{"formula": "triclinic C8H8OSe2", "sg": "P-1", "case": "at a pressure of 1 GPa", "xc": "HSE06+D3", "d_max from C to its first coordination shell [angstrom]": 1.503, "relative change in volume ΔV/V0 [%]": -7.231}